{"compound": "SrHf₂N₃", "space_group": "Immm", "system": "point defect Vac_Sr[0], 30-atom cell, chemical potentials of the pure elements", "method": "HSE06", "remark": "doubtful: it includes the strain energy of another functional's geometry", "formation energy [eV]": 1.07}
{"compound": "Y2Pd4Ga3Ge", "space_group": "P-4m2", "system": "neutral Pd vacancy (site 3 of 3), 30-atom cell, from the pure elements", "method": "r2SCAN", "formation energy [eV]": 1.54}